Computed values

Ti$_{8}$Co$_{15}$Si$_{8}$ in No. 216 | r2SCAN | largest atomic moment: 1.21 μB | magnetisation: 0.41 T | size of the spin polarisation at Fermi level: 100 % | lead of parallel spins over the best other order: 63 meV per magnetic atom
W$_{3}$Pd in No. 129 | r2SCAN | bulk modulus: 291 GPa
TlBa$_{2}$F$_{7}$ in No. 19 | r2SCAN | density: 6.19 g/cm³ | energy above competing phases: -28 meV/atom | cohesive energy: 4.60 eV/atom
La$_{2}$Ti$_{2}$O$_{7}$ in No. 4, V$_{O}^{0}$ defect, at the O-rich extreme | r2SCAN | formation energy: 5.87 eV
Ba3Si6O12N2 in P-3 | r2SCAN | shear modulus: 47 GPa | Young's modulus: 118 GPa
Nb$_{2}$Fe$_{3}$Si in No. 194 | r2SCAN | largest atomic moment: 2.29 μB | magnetisation: 0.00 T | size of the spin polarisation at Fermi level: 0.00 % | lead of parallel spins over the best other order: -23.4 meV per magnetic atom
Nd2GeS in C2/c | r²SCAN+rVV10 (remark: 4f levels left out) | theoretical band gap: 0.00 eV
TlTaO$_{3}$ in No. 221 | r²SCAN+rVV10 | volume: 13.1 Å³ per atom
MgZn$_{2}$Be$_{2}$Te$_{5}$ in No. 5 | derived from a search for surface states (r²SCAN+rVV10) (remark: may differ on a face or cut of like energy) | share of the crystal's semilocal gap that the face keeps: 92 %
KF in No. 194 | r²SCAN+rVV10 | bulk modulus: 37 GPa; vs experiment: KF (phase not stated): bulk modulus 31.9 GPa (295 K, cubic, from single-crystal elastic constants)
ReIr4 in I4/m, (301) surface | r2SCAN | surface energy: 3.13 J/m²
B1 MgTe | r2SCAN | formation energy: -0.99 eV per atom; vs experiment: MgTe (phase not stated): formation enthalpy -50 kcal/mol (298 K)
UCrC$_{2}$ in No. 62 | r2SCAN | formation energy: -0.21 eV per atom
NiCu$_{4}$C$_{4}$ in No. 164 | r2SCAN | volume: 11.0 Å³ per atom
Rb$_{3}$LaIrO$_{6}$ in No. 194 | HSE06 | theoretical band gap: 2.01 eV
Al2Ti3N4 in P-3m1 | r2SCAN | formation energy: -1.52 eV per atom
CaY$_{3}$CuAu$_{3}$GaSi$_{3}$ in No. 194 | r2SCAN | formation energy: -0.79 eV per atom
Sm$_{5}$Ag$_{11}$In$_{4}$ in No. 87 | r2SCAN (remark: 4f moments left out) | magnetic moment: 0.00 μB per atom
MgIn2O4 in P4122, compare: mixture | RPBE against the same mixture relaxed again | energy in RPBE above the mixture of its competing phases: 4 meV per atom
CoNi2 in R-3m, (10-17) surface | r2SCAN | surface energy: 2.47 J/m²
GdGe39AsSe32S7 in P1 | r2SCAN | theoretical band gap: 1.22 eV
BiRhO3 in Cmcm | r2SCAN | volume: 12.2 Å³ per atom
TaNb$_{2}$Bi in No. 129 | r2SCAN | magnetic moment: 0.00 μB per atom
HgCd$_{2}$F$_{6}$ in No. 174 | DD-RSH-CAM with spin-orbit coupling | theoretical band gap: 6.14 eV
InAsO$_{4}$ in No. 60 | r²SCAN+rVV10, averaged at 300 K | mean hole mass: 4.23 mₑ
KSr$_{2}$GdSn$_{12}$O$_{16}$ in No. 143 | r2SCAN | density: 5.71 g/cm³ | energy above competing phases: 80 meV/atom | cohesive energy: 4.70 eV/atom
La5Zn3P3O5Br2 in P4/nmm | r2SCAN | density: 5.75 g/cm³ | energy above competing phases: 2 meV/atom | cohesive energy: 5.33 eV/atom
Rb$_{4}$Mg$_{3}$Cl$_{10}$ in No. 139 | r²SCAN+rVV10 | magnetic moment: 0.00 μB per atom
GeSi$_{2}$O$_{6}$ in No. 15 | r²SCAN+rVV10, averaged at 300 K | mean hole mass: 2.82 mₑ
Zr$_{30}$BeIn$_{4}$CBi$_{18}$ in No. 157 | r2SCAN | shear modulus: 56 GPa | Young's modulus: 141 GPa
KCu7W8O32 in C2 | r²SCAN+U (remark: the magnetic order is undecided) | largest atomic moment: 1.01 μB | magnetisation: 0.04 T | lead of parallel spins over the best other order: -5 meV per magnetic atom
GaAlSe$_{3}$ (20$\bar{1}$) surface in No. 9 | r²SCAN+rVV10 | surface energy: 0.53 J/m²